Calculated properties

| formula | system | functional | remark | result |
|---|---|---|---|---|
| polar orthorhombic (space group No. 29) ZrO2 co-substituted with Y (6.25% of cation sites) and Ti (3.12% of cation sites) plus compensating O-site vacancies (1.56% of O sites) | stress-free, one Zr29Y2TiO63 SQS, monodomain, 1 = long axis, 3 = polarization direction with fluorite as the nonpolar reference | LDA | not checked against measurements; uncertain, as one strain is very soft | piezoelectric charge coefficient (d31) 0.3 pm/V; piezoelectric charge coefficient (d32) -3.0 pm/V; piezoelectric charge coefficient (d15) -0.8 pm/V; piezoelectric charge coefficient (d24) 10.9 pm/V |
| wurtzite AlN with Li on 16.7% of the cation sites and Ta on 16.7% of the cation sites | stress-free, one quasi-random Al32Li8Ta8N48 cell, single domain | HSE | the same calculation in r2SCAN+rVV10 missed its lab check; uncertain, as one strain is very soft | piezoelectric charge coefficient (d31) -10.9 pm/V; piezoelectric charge coefficient (d15) -0.9 pm/V |
| polar orthorhombic ZrO2 (space group 29) with cation-site Al at 6.25% and compensating O vacancies on 1.56% of the O sublattice | stress-free, one Zr30Al2O63 SQS, monodomain, 1 = long axis, 3 = polarization direction with fluorite as the nonpolar reference | HSE | not checked against measurements | piezoelectric charge coefficient (d31) -2.8 pm/V; piezoelectric charge coefficient (d32) -3.3 pm/V; piezoelectric charge coefficient (d15) -3.7 pm/V; piezoelectric charge coefficient (d24) 13.6 pm/V |
| polar orthorhombic Hf0.5Zr0.5O2 (space group 29) with cation-site Dy at 12.5% and compensating O vacancies on 3.12% of the O sublattice | stress-free, one Hf14Zr14Dy4O62 SQS, monodomain, 1 = long axis, 3 = polarization direction with fluorite as the nonpolar reference | r2SCAN+rVV10 | not checked against measurements | piezoelectric charge coefficient (d31) 2.4 pm/V; piezoelectric charge coefficient (d32) -3.5 pm/V; piezoelectric charge coefficient (d15) 3.9 pm/V; piezoelectric charge coefficient (d24) 10.1 pm/V |
| wurtzite AlN co-doped with Mg (33.3% of cation sites) and Ta (16.7% of cation sites) | unstressed single-domain crystal, disorder represented by a single Al24Mg16Ta8N48 quasirandom cell | HSE | the same calculation in r2SCAN+rVV10 missed its lab check; uncertain, as one strain is very soft | piezoelectric charge coefficient (d31) -12.1 pm/V; piezoelectric charge coefficient (d15) -1.8 pm/V |
| wurtzite GaN co-doped with Ca (33.3% of cation sites) and Nb (16.7% of cation sites) | unstressed single-domain crystal, disorder represented by a single Ga24Ca16Nb8N48 quasirandom cell | LDA | the same calculation in r2SCAN+rVV10 missed its lab check; uncertain, as one strain is very soft | piezoelectric charge coefficient (d31) -10.8 pm/V; piezoelectric charge coefficient (d15) -7.7 pm/V |
| wz-GaN with a cation-site Sb concentration of 33.3% | unstressed single-domain crystal, disorder represented by a single Ga32Sb16N48 quasirandom cell | HSE | the same calculation in r2SCAN+rVV10 missed its lab check | piezoelectric charge coefficient (d31) 0.2 pm/V; piezoelectric charge coefficient (d15) 0.6 pm/V |
| polar orthorhombic HfO2 (space group 29) with cation-site Sc at 18.8% and compensating O vacancies on 4.69% of the O sublattice | stress-free, one Hf26Sc6O61 SQS, monodomain, 1 = long axis, 3 = polarization direction with fluorite as the nonpolar reference | r2SCAN+rVV10 | not checked against measurements; the polar phase is strongly distorted; a more distorted form of the stress-free polar phase is lower | piezoelectric charge coefficient (d31) 4.1 pm/V; piezoelectric charge coefficient (d32) -2.6 pm/V; piezoelectric charge coefficient (d15) 2.2 pm/V; piezoelectric charge coefficient (d24) 12.0 pm/V |
| cation-codoped polar orthorhombic HfO2 containing Ga (12.5% of cation sites) and Ta (12.5% of cation sites) | stress-free, one Hf24Ga4Ta4O64 SQS, monodomain, 1 = long axis, 3 = polarization direction with fluorite as the nonpolar reference | r²SCAN | not checked against measurements; the polar phase is strongly distorted; uncertain, as one strain is very soft | piezoelectric charge coefficient (d31) -81.5 pm/V; piezoelectric charge coefficient (d32) 1.8 pm/V; piezoelectric charge coefficient (d15) -40.8 pm/V; piezoelectric charge coefficient (d24) 3.8 pm/V |
| wurtzite Al0.67Sc0.33N co-doped with Mg (8.33% of cation sites) and Ti (8.33% of cation sites) | unstressed single-domain crystal, disorder represented by a single Al24Sc16Ti4Mg4N48 quasirandom cell | r2SCAN+rVV10 | this method missed its lab check; uncertain, as one strain is very soft | piezoelectric charge coefficient (d31) -20.3 pm/V; piezoelectric charge coefficient (d15) -1.6 pm/V |
| wurtzite AlN co-doped with Ca (25% of cation sites) and Si (25% of cation sites) | unstressed single-domain crystal, disorder represented by a single Al24Ca12Si12N48 quasirandom cell | HSE | the same calculation in r2SCAN+rVV10 missed its lab check | piezoelectric charge coefficient (d31) -2.9 pm/V; piezoelectric charge coefficient (d15) -2.4 pm/V |
| polar orthorhombic ZrO2 (space group 29) with cation-site Tm at 12.5% and compensating O vacancies on 3.12% of the O sublattice | stress-free, one Zr28Tm4O62 SQS, monodomain, 1 = long axis, 3 = polarization direction with fluorite as the nonpolar reference | HSE | not checked against measurements; the polar phase is strongly distorted | piezoelectric charge coefficient (d31) 1.1 pm/V; piezoelectric charge coefficient (d32) -1.7 pm/V; piezoelectric charge coefficient (d15) 7.0 pm/V; piezoelectric charge coefficient (d24) 16.7 pm/V |
| wz-ZnO with a cation-site Be concentration of 50% | unstressed single-domain crystal, disorder represented by a single Zn24Be24O48 quasirandom cell | r²SCAN | the same calculation in r2SCAN+rVV10 missed its lab check | piezoelectric charge coefficient (d31) -2.4 pm/V; piezoelectric charge coefficient (d15) -3.4 pm/V |
| wz-GaN with a cation-site Sb concentration of 25% | unstressed single-domain crystal, disorder represented by a single Ga36Sb12N48 quasirandom cell | r²SCAN | the same calculation in r2SCAN+rVV10 missed its lab check | piezoelectric charge coefficient (d31) 1.8 pm/V; piezoelectric charge coefficient (d15) -5.4 pm/V |
| polar orthorhombic (Pca21) HfO2 with Ti on 12.5% of the cation sites | stress-free, one quasi-random Hf28Ti4O64 cell, single domain, axis 1 the long one and 3 along the polarization as counted from fluorite | r2SCAN+rVV10 | not checked against measurements | piezoelectric charge coefficient (d31) -7.7 pm/V; piezoelectric charge coefficient (d32) -2.1 pm/V; piezoelectric charge coefficient (d15) -6.0 pm/V; piezoelectric charge coefficient (d24) 7.3 pm/V |
| polar orthorhombic (Pca21) ZrO2 with Y on 12.5% of the cation sites and compensating vacancies on 3.12% of the O sites, with the dopants filling adjacent cation planes in turn, normal to the polar phase's b axis | fully relaxed Zr28Y4O62 supercell, single-domain, x_1 along the long axis and x_3 along P, with P referenced to fluorite | GGA-PBEsol | not checked against measurements; the polar phase is strongly distorted | piezoelectric charge coefficient (d31) 1.3 pm/V; piezoelectric charge coefficient (d32) -2.8 pm/V; piezoelectric charge coefficient (d15) 1.2 pm/V; piezoelectric charge coefficient (d24) 14.7 pm/V |
| cation-codoped polar orthorhombic Hf0.5Zr0.5O2 containing Ga (12.5% of cation sites) and Nb (12.5% of cation sites) | stress-free, one Hf12Zr12Ga4Nb4O64 SQS, monodomain, 1 = long axis, 3 = polarization direction with fluorite as the nonpolar reference | GGA-PBEsol | not checked against measurements; uncertain, as one strain is very soft | piezoelectric charge coefficient (d31) -11.6 pm/V; piezoelectric charge coefficient (d32) -3.0 pm/V; piezoelectric charge coefficient (d15) -9.0 pm/V; piezoelectric charge coefficient (d24) 13.9 pm/V |
| polar orthorhombic ZrO2 (space group 29) with cation-site Al at 18.8% and compensating O vacancies on 4.69% of the O sublattice | stress-free, one Zr26Al6O61 SQS, monodomain, 1 = long axis, 3 = polarization direction with fluorite as the nonpolar reference | r²SCAN | not checked against measurements; the polar phase is strongly distorted | piezoelectric charge coefficient (d31) 0.6 pm/V; piezoelectric charge coefficient (d32) -2.8 pm/V; piezoelectric charge coefficient (d15) 0.7 pm/V; piezoelectric charge coefficient (d24) 21.2 pm/V |
| polar orthorhombic (Pca21) ZrO2 with La on 12.5% of the cation sites and compensating vacancies on 3.12% of the O sites, with the dopants filling adjacent cation planes in turn, normal to the polar phase's b axis | stress-free, Zr28La4O62 cell, single domain, axis 1 the long one and 3 along the polarization as counted from fluorite | r2SCAN+rVV10 | not checked against measurements; linear only in small strains | piezoelectric charge coefficient (d31) 4.6 pm/V; piezoelectric charge coefficient (d32) -6.2 pm/V; piezoelectric charge coefficient (d15) -8.8 pm/V; piezoelectric charge coefficient (d24) 7.0 pm/V |
| polar orthorhombic HfO2 (space group 29) with cation-site In at 18.8% and compensating O vacancies on 4.69% of the O sublattice | stress-free, one Hf26In6O61 SQS, monodomain, 1 = long axis, 3 = polarization direction with fluorite as the nonpolar reference | r²SCAN | not checked against measurements; the polar phase is strongly distorted | piezoelectric charge coefficient (d31) -1.9 pm/V; piezoelectric charge coefficient (d32) -1.0 pm/V; piezoelectric charge coefficient (d15) 1.2 pm/V; piezoelectric charge coefficient (d24) 12.7 pm/V |
| polar orthorhombic ZrO2 (space group 29) with cation-site Sb at 12.5% and compensating O vacancies on 3.12% of the O sublattice | stress-free, one Zr28Sb4O62 SQS, monodomain, 1 = long axis, 3 = polarization direction with fluorite as the nonpolar reference | r²SCAN | not checked against measurements; uncertain, as one strain is very soft | piezoelectric charge coefficient (d31) 136.7 pm/V; piezoelectric charge coefficient (d32) -180.0 pm/V; piezoelectric charge coefficient (d15) -137.9 pm/V; piezoelectric charge coefficient (d24) 19.9 pm/V |
| wurtzite Zn0.67Mg0.33O with Sc on 4.17% of the cation sites and compensating vacancies on 2.08% of the cation sites | stress-free, one quasi-random Zn29Mg16Sc2O48 cell, single domain | GGA-PBEsol | the same calculation in r2SCAN+rVV10 missed its lab check | piezoelectric charge coefficient (d31) -9.7 pm/V; piezoelectric charge coefficient (d15) -9.9 pm/V |
| cation-codoped polar orthorhombic ZrO2 containing Al (9.38% of cation sites) and V (9.38% of cation sites) | stress-free, one Zr26Al3V3O64 SQS, monodomain, 1 = long axis, 3 = polarization direction with fluorite as the nonpolar reference | r²SCAN | not checked against measurements; the polar phase is strongly distorted; uncertain, as one strain is very soft | piezoelectric charge coefficient (d31) -59.9 pm/V; piezoelectric charge coefficient (d32) 6.5 pm/V; piezoelectric charge coefficient (d15) -129.5 pm/V; piezoelectric charge coefficient (d24) 28.5 pm/V |